{"compound": "Cu4Ni4Pt", "space_group": "I4/mmm", "system": "(100) facet, 7.6 Å slab", "method": "HSE03", "density of states within about 0.2 eV of the Fermi level [states/eV per atom]": 0.286, "spin polarisation near the Fermi level [%]": -5.37, "largest spin moment on one atom [μB]": 1.038}
{"compound": "Hf2TaRh3Zn6", "space_group": "Cmm2", "method": "r2SCAN+SOC", "volume [Å³/atom]": 15.4}